First-principles data

tetragonal intermetallic Ti2VAu [P4_2/mmc], neutral vanadium vacancy, 32-atom supercell by PBEsol+DMFT → maximum dynamically screened moment of a d shell in the paramagnetic state 1.634 μ_B, maximum short-time (τ = 0) d-shell moment 2.507 μ_B
intermetallic YNiCu, film, in (110) orientation,, slab thickness of about 9 Å, surface indexed in the ordered cell by r2SCAN → work function φ 3.22 eV
orthorhombic As2 Nb3 P1 [Imm2], neutral Nb vacancy (site 2 of 4), supercell size: 36 atoms, reference: pure elements by r2SCAN → ΔEf 4.36 eV
WNi12Zn3 [P4/mmm] by r2SCAN → a-axis lattice constant 3.555 Å, length of lattice vector c 14.12 Å
tetragonal barium copper indium sulfide BaCu2InS4 [I-42m] by LDA (remark: doubtful: the average over energy may be far from the value at the Fermi level itself, and can even change the other way) → DOS near EF (about ±0.4 eV) 0.353 states/eV per atom
rhombohedral Pb5 S2 Te3 [R-3m], Na incorporated on the Pb sublattice (site 1 of 3), substituted fraction x = 1/20 by HSE06 → computed maximum gap around the Fermi energy 0.931 eV, computed E_gap (HOMO-LUMO) 0.000 eV
ceria (CeO2) [Fm-3m], (111) slab, 12.5 Å thin film by optB88-vdW (remark: doubtful: it includes the strain energy of another functional's geometry) → surface energy per unit area 0.86 J/m² [measured: CeO2 (Fm-3m): mean surface energy 1.16 J/m² (surface enthalpy, anhydrous surface, averaged over facets, calorimetry on nanoparticles)]
orthorhombic thallium gold sulfide Tl2Au4S3 [Pmmn], neutral S on the Au site (site 1 of 2), 36-atom supercell by r2SCAN → computed maximum gap around the Fermi energy 1.116 eV, computed E_gap (HOMO-LUMO) 0.152 eV [measured: undoped Tl2Au4S3 (phase not stated): band gap 1.63 eV (direct)]
orthorhombic intermetallic Sr2Pd4Zn5 [Fmmm], neutral Pd vacancy, supercell size: 33 atoms, reference: pure elements by r2SCAN → ΔEf 1.69 eV
tetragonal intermetallic Sr2PdIn2Sn4 [I4/mmm], neutral native Pd interstitial, supercell size: 36 atoms, reference: pure elements by PBEsol → ΔEf 0.03 eV
monoclinic La4 P2 Sb1 Se1 [P2/m] by r2SCAN → a-axis lattice constant 7.563 Å, lattice constant b 4.370 Å, length of lattice vector c 7.644 Å
tetragonal intermetallic TiPtPdAu(100) [I-4m2], 7.9 Å thin film by PBEsol → work function φ 4.76 eV
monoclinic palladium tin selenide PdSnSe3 [C2/m], neutral Sn vacancy, 30-atom supercell by DD-r2SCANH (remark: doubtful) → computed maximum gap around the Fermi energy 0.713 eV, computed E_gap (HOMO-LUMO) 0.713 eV, net magnetic moment of the simulation cell (spin only) 2 μ_B
Au6In3Sb2 [P21/c], (001) surface, 9.8 Å film by HISS → computed band gap Eg 0.00 eV
tetragonal francium manganese chloride Fr2MnCl4 [I4/mmm], S incorporated on the Cl sublattice (next to 1 Mn), substituted fraction x = 1/16 by PBEsol → net magnetic moment of the simulation cell (spin only) 1 μ_B, max. atomic spin moment ms 4.340 μ_B
triclinic Ge3 Si4 Sn5 [P1], neutral Ge vacancy (next to 1 Ge, 2 Si and 1 Sn), supercell size: 24 atoms, reference: pure elements by r2SCAN (remark: doubtful) → ΔEf 1.59 eV
trigonal hafnium molybdenum oxide HfMo2O8 [P-3m1], freestanding sheet, layer count 2 by r2SCAN+rVV10 → E_vac − E_CBM 5.43 eV
tetragonal intermetallic TiRu2Ni3Al4 [P4mm] by r2SCAN → a-axis lattice constant 2.993 Å, length of lattice vector c 14.21 Å, theoretical density 6.964 g/cm^3, mean nearest-neighbor separation 2.523 Å, shortest interatomic distance 2.497 Å
tetragonal magnesium cobalt nickel nitride MgCoNi2N [P4/mmm], neutral N vacancy, 30-atom supercell by r2SCAN → average outward displacement of the defect's nearest neighbors -0.064 Å, greatest distance moved by any host atom 0.088 Å
tetragonal intermetallic LaY2Sc2(100) [P4/mbm], 9.1 Å thin film by HSE06 → work function φ 3.27 eV
orthorhombic intermetallic Ca6Zn5Ga [Cmmm], neutral Zn vacancy (site 1 of 3), 36-atom supercell by PBEsol → DOS near EF (about ±0.4 eV) 0.644 states/eV per atom
rhombohedral intermetallic Ti3Ni4 [R-3], Pb incorporated on the Ti sublattice, substituted fraction x = 1/12 by HSE06 (remark: doubtful: the cells may differ in a second way, such as a distortion that only some of them made, so their differences needn't come from the stated change) → DOS near EF (about ±0.4 eV) 0.448 states/eV per atom
monoclinic vanadium tin oxide V3SnO8 [P2], neutral vanadium vacancy (site 2 of 3), 24-atom supercell by PBEsol → DOS near EF (about ±0.4 eV) 0.240 states/eV per atom, spin polarization near EF 42.99 %, net magnetic moment of the simulation cell (spin only) 0.999 μ_B, max. atomic spin moment ms 0.615 μ_B
Zr2TaC2N [P3m1] by r2SCAN → DOS near EF (about ±0.2 eV) 0.277 states/eV per atom
Y2Zn4GaAl3 [P-4m2], neutral Y vacancy, 30-atom cell, from the pure elements by optB88-vdW (remark: doubtful: it includes the strain energy of another functional's geometry) → ΔEf 3.42 eV
CaNiGa2 [Cmcm], (001) surface, 13.8 Å film by HSE06 (remark: doubtful: it includes the strain energy of another functional's geometry) → surface energy per unit area 1.26 J/m²
tetragonal intermetallic Ba2MgAg7 [P-4m2], Au incorporated on the Mg sublattice, substituted fraction x = 1/4 by PBEsol → substitution energy 0.01 eV
rhombohedral lithium nickel hydride LiNiH3 [R-3m] by r2SCAN → a-axis lattice constant 4.539 Å, length of lattice vector c 5.571 Å, theoretical density 3.441 g/cm^3, mean nearest-neighbor separation 1.739 Å, Li–neighbour distance averaged over the 12 closest atoms 2.271 Å
tetragonal Ag1 O4 P1 Zn1(100) [I-4], 5.1 Å thin film by r2SCAN → E_vac − E_VBM 6.97 eV
tetragonal intermetallic Rh2AgZn3(101) [P4/mmm], 11.5 Å thin film by HISS (remark: doubtful: it includes the strain energy of another functional's geometry) → surface energy per unit area 1.79 J/m²
rhombohedral intermetallic RbAu3Sn [R3m] by PBEsol → DOS near EF (about ±0.4 eV) 0.211 states/eV per atom
orthorhombic gallium tantalum oxide GaTaO4 [Pnc2], neutral Ga on the Ta site, supercell size: 24 atoms, reference: pure elements by GAM (remark: doubtful: it includes the strain energy of another functional's geometry) → ΔEf 6.51 eV